V2ZnN [P6_3/mmc] / revTPSS (remark: doubtful: it includes the strain energy of another functional's geometry) / ΔEf -0.67 eV per atom